Simulation summary

Compound & Case & Theory & Remark & Result \\
\hline
amorphous Ga$_2$O$_3$ (a-Ga$_2$O$_3$) & O atom (bonded to 3 Ga; 3.69 Å from the defect) (the lower in coupling of 2 such) at interstitial H (charge -1; as H on metal; nearest metals Ga at 1.5 Å, Ga at 2.6 Å, Ga at 3.4 Å, Ga at 3.4 Å and Ga at 3.5 Å) & LAK on r2SCAN geometries & such values missed their lab check; a learned potential made the glass; usually not the lowest form at this charge & ¹⁷O quadrupolar coupling constant C_Q 4.51 MHz \\
amorphous 3:2:1 indium-gallium-zinc oxide & O atom (bonded to 3 In and 1 Zn; 3.49 Å from the defect) at an O vacancy holding two H (charge 0; as two H on metals; the missing O was bonded to 3 In and 1 Ga; nearest metals In at 2.1 Å, Ga at 2.2 Å, In at 2.4 Å, In at 2.4 Å and Ga at 3.7 Å) & HSE06 on r2SCAN geometries & such values missed their lab check; a learned potential made the glass & ¹⁷O quadrupolar coupling constant C_Q 3.85 MHz \\
amorphous 3:1:1 indium-gallium-zinc oxide & O atom (bonded to 3 In at 2.01 to 2.19 Å), quenched, defect-free, sample ID 8 & r2SCAN & such values missed their lab check; a learned potential made the glass & ¹⁷O quadrupolar coupling constant C_Q 6.24 MHz; asymmetry parameter η of the electric field gradient tensor 0.09 \\
amorphous oxide of In and Zn in the atomic ratio 2:1 & O atom (bonded to 2 In and 1 Zn at 1.95 to 2.09 Å), quenched, defect-free, sample ID 5 & HSE06 on r2SCAN geometries & such values missed their lab check; a learned potential made the glass & ¹⁷O quadrupolar coupling constant C_Q 5.32 MHz \\
amorphous oxide of Ga and Zn in the atomic ratio 5:1 & O atom (bonded to 3 Ga; 3.11 Å from the defect) at interstitial H (charge +1; as a hydroxyl; nearest metals Ga at 2.4 Å, Ga at 2.5 Å, Ga at 2.9 Å, Ga at 3.0 Å and Ga at 3.0 Å) & LAK on r2SCAN geometries & such values missed their lab check; a learned potential made the glass & ¹⁷O quadrupolar coupling constant C_Q 4.40 MHz \\
amorphous oxide of In and Ga in the atomic ratio 1:1 & O atom (bonded to 3 Ga; 2.87 Å from the defect) at interstitial H (charge -1; as a hydroxyl; nearest metals Ga at 2.5 Å, In at 2.5 Å, In at 2.7 Å, In at 2.7 Å and In at 2.8 Å) & HSE06 on r2SCAN geometries & such values missed their lab check; a learned potential made the glass; it may ionize in a larger cell; metals trap two of the electrons, and in HSE06 such forms are almost never as stable as charge +1; includes a lasting rearrangement of the glass & ¹⁷O quadrupolar coupling constant C_Q 5.47 MHz \\
reduced-density amorphous InGaZnO$_4$ (ρ = 5.53 g cm⁻³) & O atom (bonded to 2 In, 1 Ga and 1 Zn; 2.79 Å from the defect) at two interstitial H from a split H2 (charge 0; as one H on metal and a hydroxyl; the metals nearest to either H are Zn at 1.6 Å, Ga at 2.4 Å, Zn at 2.5 Å, Ga at 2.6 Å and Zn at 2.7 Å) & r2SCAN & such values missed their lab check; a learned potential made the glass & ¹⁷O quadrupolar coupling constant C_Q 1.84 MHz; asymmetry parameter η of the electric field gradient tensor 0.45 \\
amorphous oxide of Ga and Zn in the atomic ratio 2:1 & O atom (bonded to 1 Ga and 2 Zn; 2.84 Å from the defect) at interstitial H (charge -1; as H on metal; nearest metals Zn at 1.6 Å, Zn at 1.7 Å, Zn at 2.8 Å, Ga at 3.0 Å and Zn at 3.1 Å) & LAK on r2SCAN geometries & such values missed their lab check; a learned potential made the glass; usually not the lowest form at this charge & ¹⁷O quadrupolar coupling constant C_Q 3.93 MHz \\
amorphous oxide of In and Ga in the atomic ratio 1:2 & O atom (bonded to 1 In and 2 Ga; 3.64 Å from the defect) at interstitial H (charge +1; as a hydroxyl; nearest metals Ga at 2.3 Å, In at 2.4 Å, In at 2.6 Å, Ga at 2.7 Å and In at 2.9 Å) & HSE06 on r2SCAN geometries & such values missed their lab check; a learned potential made the glass; the sign means little, as η is near 1 & ¹⁷O quadrupolar coupling constant C_Q 4.90 MHz \\
amorphous oxide of In and Zn in the atomic ratio 1:2 & O atom (bonded to 2 In and 2 Zn; 3.95 Å from the defect) at interstitial H (charge -1; as H on metal; nearest metals Zn at 1.8 Å, In at 1.9 Å, In at 2.3 Å, Zn at 2.8 Å and Zn at 3.2 Å) & r2SCAN & such values missed their lab check; a learned potential made the glass; usually not the lowest form at this charge; includes a lasting rearrangement of the glass; the sign means little, as η is near 1 & ¹⁷O quadrupolar coupling constant C_Q 1.92 MHz; asymmetry parameter η of the electric field gradient tensor 0.92 \\
amorphous In-Ga oxide (In:Ga = 2:1) & O atom (bonded to 2 In and 1 Ga; 2.71 Å from the defect) at an O vacancy holding one H (charge -1; as H on metal; the missing O was bonded to 4 In; nearest metals In at 2.1 Å, In at 2.2 Å, In at 2.3 Å, In at 2.4 Å and Ga at 2.7 Å) & HSE06 on r2SCAN geometries & such values missed their lab check; a learned potential made the glass; it may ionize in a larger cell; metals trap two of the electrons, and in HSE06 such forms are almost never as stable as charge +1 & ¹⁷O quadrupolar coupling constant C_Q 6.02 MHz \\
amorphous oxide of In and Zn in the atomic ratio 1:5 & O atom (bonded to 1 In and 3 Zn; 3.29 Å from the defect) at an O vacancy (charge 0; the missing O was bonded to 1 In and 3 Zn; nearest metals Zn at 1.7 Å, In at 1.8 Å, Zn at 2.1 Å, Zn at 2.2 Å and Zn at 3.2 Å) & HSE06 on r2SCAN geometries & such values missed their lab check; a learned potential made the glass; includes a lasting rearrangement of the glass & ¹⁷O quadrupolar coupling constant C_Q -2.14 MHz \\
amorphous oxide of Ga and Zn in the atomic ratio 1:2 & O atom (bonded to 1 Ga and 2 Zn; 2.47 Å from the defect) at an O vacancy holding one H (charge -1; as H on metal; the missing O was bonded to 1 Ga and 3 Zn; nearest metals Zn at 1.7 Å, Ga at 1.9 Å, Zn at 1.9 Å, Zn at 2.0 Å and Zn at 3.5 Å) & r2SCAN & such values missed their lab check; a learned potential made the glass; it may ionize in a larger cell; metals trap two of the electrons, and in HSE06 such forms are almost never as stable as charge +1 & ¹⁷O quadrupolar coupling constant C_Q 4.56 MHz; asymmetry parameter η of the electric field gradient tensor 0.73 \\
amorphous In-Ga-Zn oxide (In:Ga:Zn = 2:3:1) & O atom (bonded to 1 In and 2 Ga; 3.02 Å from the defect) at interstitial H (charge +1; as a hydroxyl; nearest metals Zn at 2.5 Å, Ga at 2.6 Å, In at 2.6 Å, In at 2.7 Å and In at 2.7 Å) & HSE06 on r2SCAN geometries & such values missed their lab check; a learned potential made the glass & ¹⁷O quadrupolar coupling constant C_Q 6.17 MHz \\
amorphous In2O3 & O atom (bonded to 3 In; 3.77 Å from the defect) at an O vacancy with one H 2.8 Å away (charge -1; as H on metal; the missing O was bonded to 4 In; the metals nearest to the vacant site are In at 1.8 Å, In at 2.1 Å, In at 2.1 Å, In at 2.6 Å and In at 3.7 Å) & HSE06 on r2SCAN geometries & such values missed their lab check; a learned potential made the glass; it may ionize in a larger cell; metals trap two of the electrons, and in HSE06 such forms are almost never as stable as charge +1 & ¹⁷O quadrupolar coupling constant C_Q 4.55 MHz \\
amorphous oxide of In and Ga in the atomic ratio 1:5 & O atom (bonded to 4 Ga; 2.26 Å from the defect) at an O vacancy (charge +2; the missing O was bonded to 3 Ga; nearest metals Ga at 2.0 Å, Ga at 2.0 Å, Ga at 2.3 Å, Ga at 2.8 Å and Ga at 3.0 Å) & r2SCAN & such values missed their lab check; a learned potential made the glass & ¹⁷O quadrupolar coupling constant C_Q -2.17 MHz; asymmetry parameter η of the electric field gradient tensor 0.33 \\